First-principles data

- Al5PSb4 in No. 82: SevenNet-0 (machine-learned potential) volume 27.9 Å³ per atom
- Cu5AgNi in No. 107: SevenNet-0 (machine-learned potential) volume 12.6 Å³ per atom
- Pb2Cu in No. 225: SOGGA volume 24.1 Å³ per atom
- Ga3InFe2Se8 in No. 5: GGA-PBEsol volume 24.1 Å³ per atom